Relaxed structures from a DFT study of P on As's site at the As core of the 90° Shockley partial in GaAs (F-43m)

They can include metastable forms and reference structures, such as a clean host or a free molecule. Learned potentials proposed many of the starting structures, and made any amorphous part.

The defect in the dipole's cell (As287Ga288P), relaxed in r2SCAN:
576
Lattice="19.6274 -19.6999 0.0151 21.968 19.6999 -0.0305 0 0 16.0337" pbc="T T T"
Ga 22.723 -15.997 0.01
As 15.68 -13.53 0.01
As 22.624 -13.54 0.007
Ga 18.003 -12.709 0.011
As 10.979 -10.25 0.022
As 17.97 -10.249 0.008
Ga 20.291 -9.434 0.005
As 20.325 -6.975 0.006
As 27.201 -6.99 -0.001
Ga 22.642 -6.152 0.002
Ga 29.505 -6.203 0.018
Ga 8.593 -6.115 0.017
Ga 15.704 -6.138 0
As 8.501 -3.66 0.017
As 22.765 -3.691 0
As 29.561 -3.744 0.012
Ga 3.808 -2.867 0.014
Ga 18.192 -2.866 0
Ga 25.084 -2.861 -0.007
As 18.536 -0.421 0
Ga 1.104 0.415 0.021
As 35.445 2.827 0.003
As 21.142 2.875 -0.004
As 14.361 2.999 -0.01
Ga 23.468 3.722 0
Ga 37.757 3.712 -0.013
Ga 16.643 3.75 -0.001
As 30.601 6.108 0.031
As 16.712 6.185 0.005
As 23.576 6.18 0.007
Ga 19.004 6.992 0
Ga 25.909 6.98 0.001
Ga 32.938 6.962 0
As 12.135 9.408 -0.014
As 19.04 9.437 0.011
As 25.929 9.439 0.008
Ga 14.431 10.202 0.025
Ga 21.351 10.241 0.047
Ga 28.259 10.263 0.016
As 21.285 12.702 0
As 28.243 12.726 -0.006
Ga 16.687 13.461 -0.008
Ga 23.581 13.542 -0.01
As 23.471 15.997 -0.022
Ga 18.848 16.796 -0.021
As 3.445 -0.417 0.077
Ga 7.907 0.396 0.058
Ga 30.586 3.622 0.085
As 14.404 12.642 0.068
Ga 31.871 -3.017 0.215
Ga 13.89 0.617 0.268
As 32.428 -0.627 0.724
Ga 11.645 0.607 1.302
As 34.722 -0.617 1.742
Ga 12.179 -6.048 1.943
As 12.242 -3.566 1.851
As 28.791 -0.474 1.948
Ga 24.327 0.431 1.932
As 10.971 2.929 1.894
Ga 8.704 7.008 1.944
As 16.981 -16.816 2.011
Ga 19.287 -15.985 2.015
As 19.171 -13.533 2.012
As 26.046 -13.508 1.988
Ga 14.472 -12.742 2.016
Ga 21.477 -12.715 2.009
As 14.466 -10.26 2.009
As 21.441 -10.26 2.007
As 28.307 -10.26 1.988
Ga 30.616 -9.511 2
Ga 9.814 -9.386 2.03
Ga 16.802 -9.431 2.014
Ga 23.742 -9.434 2.006
As 30.605 -7.083 2.007
As 16.841 -6.963 2.018
As 23.77 -6.981 2.005
As 9.828 -6.895 2.016
Ga 19.179 -6.151 2.011
Ga 26.074 -6.174 2.001
As 5.019 -3.677 2.026
As 19.307 -3.69 2.016
As 26.166 -3.716 1.998
Ga 35.104 -3.036 2.008
Ga 21.644 -2.856 2.001
Ga 28.47 -2.932 2.013
Ga 14.686 -2.806 1.978
As 21.974 -0.407 1.984
Ga 17.504 0.416 2.031
Ga 39.271 0.431 1.971
As 4.237 2.87 1.998
As 17.723 2.875 2.003
As 24.637 2.879 1.987
Ga 34.155 3.576 2.008
Ga 20.027 3.711 2.003
Ga 27.009 3.675 1.997
Ga 6.492 3.751 1.96
Ga 13.213 3.818 1.968
As 27.086 6.143 2
As 34.101 6.076 1.995
As 13.271 6.237 2.001
As 20.141 6.17 2.003
Ga 29.434 6.947 2.041
Ga 15.575 6.982 2.009
Ga 22.436 7.056 2.001
As 15.583 9.418 2.025
P 22.47 9.446 2.001
As 29.459 9.433 2.014
Ga 17.872 10.237 2.007
Ga 24.723 10.25 2.001
As 17.832 12.685 2.007
As 24.749 12.717 1.995
Ga 20.118 13.521 1.996
Ga 27.07 13.56 2.001
As 20.004 15.974 1.983
Ga 22.283 16.815 1.98
As 21.955 19.272 1.985
Ga 32.89 -6.305 2.115
Ga 7.341 -2.796 2.063
As 15.214 -0.396 2.059
Ga 4.646 0.422 2.064
As 31.708 2.774 2.138
As 32.853 -3.873 2.239
As 7.028 -0.342 2.202
Ga 31.034 0.399 2.454
As 11.757 -0.361 3.632
Ga 11.192 -2.75 3.912
As 38.074 -0.431 3.914
Ga 27.646 0.408 3.903
Ga 35.692 0.415 3.879
Ga 9.859 3.799 3.923
As 9.847 6.231 3.941
As 20.439 -16.824 4.018
Ga 22.732 -15.996 4.021
As 15.677 -13.542 4.015
As 22.619 -13.545 4.014
Ga 18.001 -12.718 4.014
Ga 24.911 -12.723 4.007
As 10.98 -10.26 4.026
As 17.972 -10.259 4.013
As 24.866 -10.276 4.007
Ga 27.161 -9.48 3.997
Ga 13.304 -9.385 4.005
Ga 20.292 -9.441 4.011
As 20.329 -6.983 4.01
As 27.158 -7.045 4.005
As 13.324 -6.897 3.982
Ga 29.467 -6.336 4.011
Ga 22.641 -6.153 4.007
Ga 15.682 -6.107 4.02
Ga 8.671 -6 4.026
As 29.46 -3.919 4.001
As 36.235 -3.77 4.031
As 22.761 -3.697 4.002
As 15.78 -3.641 4.029
As 8.698 -3.493 4.03
Ga 3.782 -2.879 4.018
Ga 25.075 -2.873 3.998
Ga 18.162 -2.847 4.017
As 3.441 -0.424 4.017
As 25.347 -0.419 3.972
Ga 1.125 0.42 3.995
Ga 14.055 0.396 4.046
Ga 20.873 0.424 4.021
As 28.148 2.831 4.024
As 14.287 2.869 3.955
As 21.156 2.876 4.003
As 35.415 2.858 3.996
As 7.574 2.996 3.988
Ga 16.582 3.683 4.001
Ga 23.482 3.717 3.989
Ga 37.754 3.7 3.978
As 16.683 6.138 4.011
As 23.589 6.183 3.99
Ga 32.94 6.948 4.008
Ga 12.137 7.014 4.002
Ga 18.981 6.962 4.003
Ga 25.922 6.991 4.002
As 12.13 9.442 4.009
As 19.028 9.413 3.998
As 25.951 9.459 3.991
Ga 14.44 10.191 4.038
Ga 21.339 10.227 3.952
Ga 28.287 10.303 4.003
As 21.276 12.689 3.99
As 28.303 12.786 3.999
Ga 16.688 13.479 4.017
Ga 23.57 13.531 3.994
As 23.453 15.985 3.986
Ga 18.85 16.816 3.98
As 18.526 -0.404 4.074
Ga 30.569 3.614 4.132
As 30.595 6.1 4.073
As 14.422 12.621 4.078
Ga 31.669 -3.044 4.243
Ga 8.069 0.606 4.287
As 31.154 -0.639 4.771
Ga 10.309 0.597 5.326
As 28.851 -0.621 5.762
As 34.776 -0.481 5.927
Ga 39.249 0.419 5.928
As 10.941 2.921 5.904
As 16.959 -16.825 6.016
Ga 19.272 -15.997 6.02
As 19.161 -13.541 6.021
As 26.045 -13.505 6.025
Ga 14.509 -12.7 6.019
Ga 21.47 -12.724 6.02
As 21.432 -10.268 6.018
As 28.31 -10.261 6.002
As 14.484 -10.233 6.005
Ga 30.611 -9.486 6.03
Ga 9.812 -9.39 6.028
Ga 16.817 -9.422 6.015
Ga 23.734 -9.444 6.01
As 30.603 -7.055 6.039
As 16.855 -6.963 6.009
As 23.756 -6.994 6.013
As 9.826 -6.9 6.028
Ga 19.189 -6.151 6.013
Ga 26.06 -6.203 6.011
Ga 12.174 -6.051 6.007
As 26.127 -3.756 6.011
As 4.998 -3.699 6.014
As 19.318 -3.695 6.008
As 12.229 -3.564 6.005
Ga 28.425 -3.026 5.986
Ga 21.653 -2.862 6.008
Ga 35.078 -2.945 6.018
Ga 7.305 -2.811 6.013
As 21.989 -0.414 6.017
Ga 24.305 0.446 5.995
As 4.234 2.876 6.013
As 17.697 2.865 6.011
As 24.617 2.893 6.003
Ga 13.232 3.711 5.969
Ga 20.013 3.689 6.004
Ga 26.974 3.703 6
Ga 34.235 3.692 6.038
Ga 6.499 3.754 6.018
As 20.124 6.148 6.008
As 13.258 6.161 5.99
As 27.076 6.163 6.013
As 34.154 6.155 6.011
Ga 8.71 6.999 5.962
Ga 15.556 6.957 6.016
Ga 22.435 6.978 6.003
Ga 29.419 6.976 6.048
As 15.583 9.399 6.035
As 22.468 9.435 5.99
As 29.448 9.453 6.017
Ga 17.88 10.218 6.005
Ga 24.781 10.256 6.004
As 17.84 12.664 6.008
As 24.749 12.715 5.998
Ga 20.12 13.516 5.995
Ga 27.064 13.547 5.997
As 20.007 15.978 5.985
Ga 22.286 16.824 5.989
As 21.973 19.284 5.965
Ga 32.899 -6.293 6.092
Ga 14.641 -2.78 6.056
As 6.749 -0.402 6.094
Ga 4.469 0.413 6.054
Ga 17.326 0.42 6.071
As 32.866 -3.859 6.173
As 14.933 -0.331 6.197
As 31.908 2.825 6.152
Ga 32.55 0.443 6.46
As 10.198 -0.388 7.636
Ga 10.815 -2.774 7.912
As 25.506 -0.416 7.937
Ga 27.898 0.421 7.897
Ga 35.93 0.39 7.882
Ga 9.874 3.769 7.924
As 20.431 -16.826 8.026
Ga 22.723 -15.997 8.026
As 15.68 -13.531 8.027
As 22.624 -13.54 8.024
Ga 18.002 -12.709 8.028
Ga 24.907 -12.681 8.016
As 10.977 -10.249 8.036
As 17.969 -10.249 8.025
As 24.879 -10.236 8.016
Ga 13.312 -9.413 8.013
Ga 20.29 -9.434 8.022
Ga 27.184 -9.439 8.005
As 20.325 -6.975 8.022
As 27.202 -6.99 8.016
As 13.354 -6.941 7.99
Ga 22.642 -6.151 8.019
Ga 29.505 -6.202 8.036
Ga 8.595 -6.114 8.034
Ga 15.704 -6.138 8.017
As 36.227 -3.797 8.004
As 8.503 -3.658 8.033
As 15.832 -3.683 8.011
As 22.764 -3.69 8.017
As 29.562 -3.744 8.029
Ga 3.809 -2.865 8.031
Ga 18.192 -2.867 8.017
Ga 25.083 -2.859 8.009
As 18.535 -0.423 8.017
As 38.225 -0.44 7.964
Ga 1.104 0.415 8.038
Ga 20.855 0.424 8
As 35.445 2.827 8.02
As 7.63 2.878 7.998
As 21.142 2.872 8.012
As 28.184 2.86 7.982
As 14.36 2.999 8.007
Ga 16.642 3.749 8.016
Ga 23.471 3.711 8.01
Ga 37.757 3.712 8.005
As 30.6 6.108 8.047
As 9.842 6.203 7.961
As 16.711 6.184 8.022
As 23.581 6.165 8.014
Ga 12.14 6.977 7.991
Ga 19.004 6.989 8.014
Ga 25.911 6.978 8.019
Ga 32.938 6.962 8.016
As 12.138 9.408 8.002
As 19.025 9.436 8.018
As 25.945 9.439 8.015
Ga 14.435 10.201 8.04
Ga 21.32 10.264 8.002
Ga 28.27 10.263 8.026
As 21.281 12.718 8.006
As 28.245 12.727 8.01
Ga 16.689 13.461 8.007
Ga 23.584 13.543 8.003
As 23.472 15.998 7.994
Ga 18.85 16.793 7.994
As 3.445 -0.415 8.094
Ga 7.908 0.397 8.074
Ga 30.585 3.623 8.101
As 14.405 12.641 8.084
Ga 31.872 -3.017 8.232
Ga 13.889 0.617 8.285
As 32.429 -0.627 8.741
Ga 11.645 0.607 9.319
As 34.723 -0.617 9.759
As 12.241 -3.567 9.868
Ga 24.327 0.43 9.949
As 10.971 2.929 9.911
As 16.981 -16.818 10.028
Ga 19.287 -15.985 10.032
As 19.171 -13.533 10.029
As 26.047 -13.507 10.004
Ga 14.472 -12.742 10.033
Ga 21.477 -12.715 10.026
As 14.465 -10.26 10.026
As 21.44 -10.26 10.023
As 28.309 -10.259 10.005
Ga 30.619 -9.511 10.017
Ga 9.815 -9.386 10.046
Ga 16.801 -9.432 10.031
Ga 23.742 -9.433 10.023
As 30.607 -7.083 10.024
As 16.841 -6.964 10.035
As 23.77 -6.98 10.022
As 9.828 -6.895 10.033
Ga 19.178 -6.152 10.028
Ga 26.074 -6.173 10.017
Ga 12.179 -6.048 9.96
As 5.024 -3.669 10.043
As 19.307 -3.691 10.033
As 26.165 -3.714 10.015
Ga 35.106 -3.037 10.024
Ga 21.643 -2.856 10.018
Ga 28.469 -2.931 10.029
Ga 14.685 -2.808 9.995
As 28.79 -0.473 9.965
As 21.973 -0.408 10.001
Ga 17.502 0.411 10.048
Ga 39.271 0.429 9.988
As 4.238 2.871 10.015
As 17.717 2.868 10.02
As 24.636 2.877 10.004
Ga 34.155 3.576 10.025
Ga 20.019 3.699 10.02
Ga 27.008 3.673 10.014
Ga 6.493 3.752 9.976
Ga 13.213 3.818 9.985
As 27.088 6.142 10.017
As 34.1 6.077 10.012
As 13.271 6.237 10.017
As 20.128 6.154 10.019
Ga 8.705 7.009 9.961
Ga 15.576 6.982 10.026
Ga 22.434 6.99 10.019
As 15.584 9.418 10.042
As 22.47 9.447 10.017
As 29.461 9.434 10.031
Ga 17.873 10.238 10.024
Ga 24.785 10.273 10.018
As 17.832 12.686 10.023
As 24.76 12.733 10.012
Ga 20.116 13.521 10.013
Ga 27.078 13.571 10.018
As 20.004 15.974 10
Ga 22.284 16.815 9.997
As 21.956 19.272 10.002
Ga 32.892 -6.306 10.132
Ga 7.345 -2.791 10.08
As 15.212 -0.399 10.076
Ga 4.647 0.423 10.081
Ga 29.435 6.948 10.057
As 7.03 -0.338 10.219
As 31.707 2.774 10.155
As 32.854 -3.874 10.256
Ga 31.034 0.399 10.47
As 11.756 -0.361 11.649
Ga 11.192 -2.75 11.929
As 38.075 -0.433 11.931
Ga 27.646 0.408 11.92
Ga 35.692 0.414 11.896
Ga 9.859 3.799 11.94
As 20.439 -16.824 12.034
Ga 22.732 -15.996 12.038
As 15.676 -13.542 12.031
As 22.619 -13.545 12.031
Ga 18 -12.718 12.031
Ga 24.911 -12.723 12.024
As 10.978 -10.259 12.044
As 17.972 -10.259 12.029
As 24.867 -10.276 12.024
Ga 27.162 -9.479 12.013
Ga 13.303 -9.385 12.022
Ga 20.291 -9.441 12.027
As 20.328 -6.983 12.027
As 27.158 -7.045 12.021
As 13.323 -6.897 12
Ga 29.468 -6.335 12.027
Ga 22.641 -6.153 12.024
Ga 15.681 -6.108 12.037
Ga 8.672 -5.999 12.044
As 29.46 -3.919 12.017
As 36.236 -3.77 12.049
As 22.761 -3.696 12.02
As 15.779 -3.642 12.046
As 8.699 -3.492 12.047
Ga 3.783 -2.877 12.035
Ga 25.074 -2.871 12.016
Ga 18.162 -2.848 12.034
As 3.442 -0.422 12.034
As 25.346 -0.417 11.992
Ga 1.125 0.42 12.012
Ga 20.873 0.422 12.039
As 28.148 2.832 12.042
As 14.286 2.869 11.973
As 21.155 2.874 12.02
As 35.415 2.858 12.012
As 7.575 2.997 12.006
Ga 16.58 3.682 12.018
Ga 23.485 3.707 12.013
Ga 37.754 3.7 11.994
As 16.682 6.137 12.029
As 9.847 6.231 11.958
As 23.595 6.168 12.017
Ga 32.939 6.948 12.025
Ga 12.138 7.014 12.019
Ga 18.981 6.959 12.023
Ga 25.925 6.991 12.018
As 12.133 9.442 12.027
As 19.013 9.412 12.025
As 25.968 9.46 12.018
Ga 21.308 10.249 12.03
Ga 28.299 10.304 12.027
As 21.272 12.704 12.018
As 28.305 12.787 12.016
Ga 16.689 13.479 12.036
Ga 23.573 13.532 12.014
As 23.455 15.986 12.004
Ga 18.852 16.813 11.999
As 18.525 -0.405 12.092
Ga 14.055 0.395 12.063
Ga 30.569 3.614 12.15
As 30.595 6.101 12.09
Ga 14.444 10.191 12.057
As 14.424 12.621 12.096
Ga 31.669 -3.044 12.259
Ga 8.07 0.607 12.305
As 31.154 -0.639 12.787
Ga 10.309 0.598 13.343
As 28.851 -0.622 13.779
As 34.776 -0.481 13.944
Ga 39.249 0.419 13.945
As 10.941 2.921 13.922
As 16.959 -16.825 14.033
Ga 19.272 -15.997 14.037
As 19.161 -13.541 14.038
As 26.045 -13.505 14.042
Ga 14.509 -12.7 14.035
Ga 21.47 -12.724 14.036
As 21.432 -10.268 14.034
As 28.31 -10.261 14.018
As 14.484 -10.233 14.023
Ga 30.611 -9.486 14.046
Ga 9.812 -9.39 14.049
Ga 16.817 -9.422 14.032
Ga 23.734 -9.444 14.026
As 16.855 -6.963 14.026
As 23.756 -6.994 14.029
As 9.826 -6.9 14.046
Ga 19.189 -6.151 14.03
Ga 26.06 -6.203 14.027
Ga 12.174 -6.051 14.024
As 26.127 -3.756 14.027
As 4.998 -3.699 14.031
As 19.318 -3.695 14.025
As 12.229 -3.564 14.022
Ga 28.425 -3.026 14.002
Ga 21.653 -2.862 14.026
Ga 35.078 -2.945 14.035
Ga 7.305 -2.811 14.03
As 21.989 -0.414 14.035
Ga 24.305 0.446 14.017
As 4.234 2.876 14.03
As 17.697 2.865 14.028
As 24.617 2.893 14.03
Ga 13.232 3.711 13.986
Ga 20.013 3.689 14.021
Ga 26.974 3.703 14.019
Ga 6.499 3.754 14.035
As 20.124 6.148 14.027
As 13.258 6.161 14.007
As 27.076 6.163 14.031
As 34.154 6.155 14.028
Ga 8.71 6.999 13.979
Ga 15.556 6.957 14.034
Ga 22.435 6.978 14.022
As 22.467 9.435 14.04
As 29.448 9.453 14.044
Ga 17.88 10.218 14.035
Ga 24.781 10.256 14.022
As 17.84 12.664 14.029
As 24.749 12.715 14.017
Ga 20.12 13.516 14.026
Ga 27.064 13.547 14.013
As 20.007 15.978 14.009
Ga 22.286 16.824 14.007
As 21.973 19.284 13.981
As 30.603 -7.055 14.055
Ga 32.899 -6.293 14.109
Ga 14.641 -2.78 14.073
As 6.749 -0.402 14.111
Ga 4.469 0.413 14.072
Ga 17.326 0.42 14.088
Ga 34.235 3.692 14.054
Ga 29.419 6.976 14.066
As 15.583 9.399 14.058
As 32.866 -3.859 14.189
As 14.933 -0.331 14.214
As 31.908 2.826 14.169
Ga 32.55 0.443 14.476
As 10.198 -0.388 15.653
Ga 10.814 -2.775 15.929
Ga 27.899 0.42 15.914
Ga 35.929 0.391 15.899
Ga 9.873 3.768 15.942
As 20.431 -16.826 16.043
Ga 24.907 -12.681 16.033
As 24.879 -10.237 16.033
Ga 13.314 -9.413 16.031
Ga 27.183 -9.439 16.021
As 13.355 -6.941 16.007
As 36.227 -3.796 16.022
As 15.833 -3.682 16.028
As 25.507 -0.418 15.955
As 38.225 -0.438 15.982
Ga 20.855 0.425 16.018
As 7.63 2.877 16.015
As 28.185 2.86 16
As 9.841 6.203 15.978
Ga 12.139 6.977 16.009
